Computed values

[HISS] 4H-carborundum, pair made of an interstitial O atom and an interstitial H atom, net spin 1 μB at charge 0 and 0 μB at charge -1, in a metastable form at charge 0 (remark: one charge is never the lowest (negative U); such values missed their lab check): E(q = 0, R_eq of q = -1) − E(q = 0, R_eq of q = 0) = 0.61 eV, Huang–Rhys factor in charge state 0, starting from the geometry of charge state -1 = 7.1, accepting-mode phonon energy ħΩ for charge state 0, along the 0/-1 configuration coordinate = 82 meV, E(q = -1, R_eq of q = 0) − E(q = -1, R_eq of q = -1) = 0.85 eV, Huang–Rhys factor in charge state -1, starting from the geometry of charge state 0 = 8.6, accepting-mode phonon energy ħΩ for charge state -1, along the 0/-1 configuration coordinate = 96 meV
[r²SCAN] monoclinic hafnium(IV) oxide, pair made of Hf-site La and O-site C, on the O site with 4 Hf neighbours at a mean 2.20 Å, net spin 1 μB at charge 0 and 0 μB at charge -1 (remark: such values missed their lab check): E(q = 0, R_eq of q = -1) − E(q = 0, R_eq of q = 0) = 1.08 eV, Huang–Rhys factor in charge state 0, starting from the geometry of charge state -1 = 29, accepting-mode phonon energy ħΩ for charge state 0, along the 0/-1 configuration coordinate = 31 meV, E(q = -1, R_eq of q = 0) − E(q = -1, R_eq of q = -1) = 1.05 eV, Huang–Rhys factor in charge state -1, starting from the geometry of charge state 0 = 30, accepting-mode phonon energy ħΩ for charge state -1, along the 0/-1 configuration coordinate = 28 meV